Calculated properties

Task: estimate the SG4 result for Cs$_{2}$CaClI$_{3}$(010) (Immm) (9.1 Å film).
Answer: ionization potential 5.19 eV

Task: estimate the BEEF-vdW result for a neutral missing Ca atom in intermetallic Ca$_{2}$AuCu (P4/mmm) (32-atom cell).
Answer: density of states within about 0.4 eV of the Fermi level 0.636 states/eV per atom

Task: estimate the MACE-MPA-0 (machine-learned potential) result for intermetallic Ba$_{6}$Pd$_{2}$Zn (P$\bar{3}$1m).
Answer: shear modulus (Hill average) 6.89 GPa, Young's modulus (Hill average) 17.79 GPa, elastic constant C11 25.18 GPa, elastic constant C12 10.92 GPa, elastic constant C13 9.14 GPa and elastic constant C33 20.38 GPa

Task: estimate the r2SCAN result for intermetallic Sc$_{8}$Ni$_{6}$InSn (P2/m) (remark: doubtful: the cell and its end members may not have kept one structure).
Answer: energy of mixing from Sc4Ni3In and Sc4Ni3Sn in the R-3m structure -1.002 meV/atom

Q: What does r2SCAN give for intermetallic Hf$_{3}$Ir$_{2}$CuAl$_{3}$(10$\bar{1}$0) (P$\bar{6}$2m) (18.6 Å film)?
A: The surface energy is 2.35 J/m².

Task: estimate the r2SCAN result for intermetallic TiMo$_{3}$ (Immm).
Answer: elastic Debye temperature 415.6 K

Task: estimate the PBEsol result for Ti substituting for Sc in Sc4Os7Ge6 (Im-3m) (1 in 8).
Answer: substitution energy 0.40 eV

Q: What does HSE06 give for the (110) face of barium palladium sulfide (BaPdS$_{2}$) (Cmcm) (5.7 Å film)?
A: The ionization potential is 4.20 eV.

Task: estimate the r2SCAN result for intermetallic Zr$_{2}$Co$_{2}$Sn(100) (P4/mbm) (7.1 Å film).
Answer: mean distance to the nearest neighbour 2.578 Å, distance between the film's outermost nuclei 5.590 Å and shortest distance between two atoms 2.500 Å

Q: What does r2SCAN+SOC give for intermetallic LaPt$_{2}$Zn$_{2}$(100) (I4/mmm) (8.0 Å film) (remark: doubtful: it includes the strain energy of another functional's geometry)?
A: The surface energy is 1.30 J/m².

Q: What does PET-OMat-S (machine-learned potential) give for the (110) face of vanadium antimonide (V$_{5}$Sb$_{4}$) (I4/m) (6.9 Å film)?
A: The surface energy is 0.48 J/m².

Task: estimate the PBEsol result for gadolinium fluoride(010) (Pnma) (10.4 Å film).
Answer: largest spin moment on one atom 6.897 μB

Task: estimate the r2SCAN+rVV10 result for calcium nitride hydride(11$\bar{2}$0) (R$\bar{3}$m) (10.6 Å film).
Answer: surface energy 1.39 J/m²

Task: estimate the PBEsol result for Mn substituting for Mg in intermetallic MgZr$_{6}$Al (P4/mmm) (1 in 4) (remark: doubtful).
Answer: net spin moment of the cell 3.887 μB

Task: estimate the MS1 result for a neutral Hf self-interstitial in intermetallic HfAuAl (F$\bar{4}$3m) (48-atom cell) (remark: doubtful: the moment doesn't fit the electron count, so bands are partly filled on this k-mesh).
Answer: net spin moment of the cell 2.753 μB and largest spin moment on one atom 0.996 μB

Task: estimate the LDA result for zirconium rhodium phosphide (ZrRhP) (Pnma).
Answer: density of states within about 0.4 eV of the Fermi level 0.288 states/eV per atom

Task: estimate the optB88-vdW result for a neutral missing Si atom in Ge$_{3}$SiC$_{4}$ (P$\bar{6}$m2) (32-atom cell, from the pure elements) (remark: doubtful: it includes the strain energy of another functional's geometry).
Answer: formation energy 7.63 eV

Q: What does SOGGA give for B2 rhodium aluminide (Pm$\bar{3}$m)?
A: The density of states within about 0.4 eV of the Fermi level is 0.314 states/eV per atom, the shear modulus (Hill average) is 113.3 GPa, the Young's modulus (Hill average) is 289.5 GPa, the elastic constant C11 is 347.1 GPa, the elastic constant C12 is 152.8 GPa and the elastic constant C44 is 125.5 GPa.

Task: estimate the BEEF-vdW result for Pd substituting for Li in LiMnBO3 (P-6) (1 in 6) (remark: not the ground state).
Answer: substitution energy 4.82 eV

Q: What does r2SCAN give for Ba$_{2}$CaScTi$_{2}$O$_{9}$ (P$\bar{3}$m1)?
A: The formation energy is -3.28 eV per atom.

Task: estimate the r2SCAN result for Bi substituting for Sn in intermetallic Sr$_{5}$Pd$_{2}$Sn (Fmmm) (1 in 4).
Answer: lattice constant a 11.79 Å, lattice constant b 11.80 Å, lattice constant c 15.43 Å, mean distance from the doped site to its 10 nearest neighbours 3.641 Å and change in volume per atom 0.409 %

Task: estimate the PET-OMat-S+D3(BJ) (machine-learned potential) result for magnesium mercury zinc selenide (Mg$_{2}$HgZnSe$_{4}$) (I$\bar{4}$2m).
Answer: formation energy -0.80 eV per atom

Q: What does r2SCAN give for a neutral O self-interstitial in indium gallium aluminum oxide (InGa$_{2}$AlO$_{6}$) (R$\bar{3}$) (40-atom cell, from the pure elements) (remark: doubtful: the cells may differ in a second way, such as a distortion that only some of them made, so their differences needn't come from the stated change)?
A: The formation energy is 1.75 eV.

Q: What does HSE12s give for Hf$_{2}$TaC$_{2}$N(11$\bar{2}$0) (P3m1) (9.6 Å film)?
A: The density of states within about 0.2 eV of the Fermi level is 0.271 states/eV per atom.

Task: estimate the r2SCAN result for Sb substituting for Si (site 1 of 2) in NbTi$_{2}$Si$_{2}$C$_{5}$ (P3m1) (1 in 8).
Answer: lattice constant a 3.256 Å, lattice constant c 13.62 Å, mean distance from the doped site to its 4 nearest neighbours 2.112 Å and change in volume per atom 2.232 %

Task: estimate the r2SCAN result for intermetallic HfCoAl (P31m).
Answer: lattice constant a 6.829 Å and lattice constant c 3.379 Å

Q: What does r2SCAN give for Ca substituting for Ba in barium tin germanide (BaSn$_{2}$Ge$_{2}$) (I4/mmm) (1 in 5)?
A: The density of states within about 0.4 eV of the Fermi level is 0.416 states/eV per atom.

Q: What does PET-MAD-S 1.6 (machine-learned potential) give for Y$_{3}$ScGeBiTe$_{2}$ (Pm)?
A: The transverse speed of sound in a polycrystal is 2.407 km/s and the elastic Debye temperature is 260.6 K.

Q: What does PBEsol give for intermetallic Ta$_{2}$PtPd$_{4}$(100) (C2/m) (4.4 Å film)?
A: The work function is 4.60 eV.

Q: What does N12 give for the (10$\bar{1}$0) face of lanthanum gold gallium germanide (La$_{3}$AuGa$_{3}$Ge$_{2}$) (P$\bar{6}$2m) (18.9 Å film)?
A: The density of states within about 0.2 eV of the Fermi level is 0.504 states/eV per atom.

Q: What does PBEsol give for a (001) surface slab of Ir$_{2}$O$_{2}$F$_{3}$ (about 11 Å thick (on the ordered crystal's own axes), with Br for the outermost F)?
A: The spin polarisation near the Fermi level is 5.77 %.

Q: What does PBEsol+DMFT give for Fe5Sn (C2/m)?
A: The largest lasting moment of a d shell in the paramagnet is 2.134 μB and the largest instantaneous moment of a d shell is 2.503 μB.